amorphous InGaZnO$_{4}$ cooled from the melt at 3 K/ps, 13 non-hydroxyl O atoms (those within 4 Å of the defect) at interstitial H (charge -1; as a hydroxyl; nearest metals Ga at 2.4 Å, In at 2.5 Å, Zn at 2.6 Å, In at 2.6 Å and Ga at 3.5 Å) by DFT (r2SCAN) (remark: not checked against measurements; a learned potential made the glass; metals trap two of the electrons, and in HSE06 such forms are almost never as stable as charge +1; includes a lasting rearrangement of the glass; without the cell's charged background, about 0.2 eV higher per unit of positive charge) → average O 1s XPS binding-energy shift (initial-state approximation, referenced to the same atoms without the defect) 0.28 eV